We ran LDA on r²SCAN+rVV10 geometries on a free-standing (111) slab of polar orthorhombic (Pca21) Hf$_{0.5}$Zr$_{0.5}$O$_2$ with 6 cation layers (polar axis c, Hf and Zr in alternate planes, with 1 × (OH⁻ added on the positive face and H⁺ added on the negative face), doped with 2 Y for Hf and 1 O vacancy per 45 Å² cell, dopants in the outermost cation layer at the polarization's negative face) (remark: not checked against measurements; includes a lasting rearrangement of the host) and found that its solution energy (taking up bixbyite Y2O3 and giving off monoclinic HfO2) is -0.523 eV per Y.
When a free-standing (111) slab of polar orthorhombic (Pca21) HfO$_2$ with 6 cation layers (P ∥ c, 1 OH⁻ (positive face) and 1 H⁺ (negative face) per 45 Å² cell, with 2 Y in place of Hf and 1 missing O, dopants in the midplane layers) is calculated with LDA on r²SCAN+rVV10 geometries (remark: not checked against measurements), the solution energy (taking up bixbyite Y2O3 and giving off monoclinic HfO2) is 0.265 eV per Y.